r²SCAN+rVV10 gives Al₂S₄V in P3̄m1, no. 164 a heat of formation of -1.3 eV per atom.
hybrid DFT (HSE06) predicts that Y2HfO5 in Pnma has a computed minimum direct band gap of 5.29 eV.
DFT (r2SCAN) predicts that the (211) surface of Sr6ZrO8 in Fm-3m (remark: on (211), C next to Sr, H to O) has a r²SCAN co-adsorption energy of adjacent CH₄ fragments of -0.51 eV.
hybrid DFT (HSE06) predicts that Bi₅Nb₃O₁₆ in P2, no. 3 has a computed minimum direct band gap of 2.91 eV and a computed band gap in the presence of spin-orbit coupling of 2.77 eV.
a search for hops corrected in HSE06 (with a learned potential, which alone relaxed some or all structures) predicts that CaCrMnO₄ in Pc, no. 7 (ion: Ca, by: vacancy, directions: 1) (remark: here with no correction for the supercell's size) has a V_Ca hopping barrier E_mig for the easiest percolating pathway at the HSE06 level of 0.64 eV.
DFT (r2SCAN) gives B₄IrW₄ (311̄) in C2/m, no. 12 a surface energy σ of 2.5 J m-2.
DFT (r2SCAN) gives the (01-12) surface of BaSrSiO4 in P3 a surface energy σ of 0.8 J m-2.
DFT (r2SCAN) gives Fe5Co2Al in Pmma a bulk elastic modulus of 174 GPa.
HSE06 with spin-orbit coupling gives PbRb₂S₃ in C2/m, no. 12 a computed band gap of 2.3 eV.
r²SCAN+rVV10 gives TaNi2TeSe in Pnma a volume per atom of 18 Å^3/atom.
hybrid DFT (HSE06) gives AlCu₂InSSe₃ in P1, no. 1 a computed minimum direct band gap of 1.63 eV.
DFT (r2SCAN) gives Nb7Ru6B8 in Immm a mass density of 8.96 g/cm3, a formation energy ΔE_cp relative to the most competing phases of 170 meV atom⁻¹, an atomisation energy per atom of 6.80 eV per atom and a density of states at the Fermi energy of 0.52 per eV per atom.
DFT (r2SCAN) gives Ni₄O₈V in R3m, no. 160 a shear elastic modulus of 50 GPa and an elastic modulus (E) of 133 GPa.
DFT (r2SCAN) gives a neutral nitrogen monovacancy in Li₁₇N₁₇Zr₉ in R3m, no. 160 (under nitrogen-rich conditions) a formation energy of 4.3 eV.
DFT (r2SCAN) gives CsCl-type MgRh (211) a work function of 4.0 eV.
DFT (r2SCAN) gives Mo₈Nb₁₂Pd₇S₃₂Sc₂Se₈ (0001) in R3m, no. 160 a surface energy σ of 0.0 J m-2.